regular Hf-O bond near the interface of monoclinic HfO2(001) on amorphous SiO2, 0.3 Å into the monoclinic HfO2 from interface 1, total charge 0, reaction: Hf-O + NH3 → Hf-NH2 + H-O; DFT (r2SCAN) (remark: one path at one site in one model; not checked against measurements); initial-state energy, EIS, with the lone neutral site and NH3 in the gas phase as the energy zero: -1.00 eV; transition-state energy relative to the isolated neutral site and gas-phase NH3: 1.23 eV; FS energy referenced to the separated reactants, neutral site and gas-phase NH3: 0.47 eV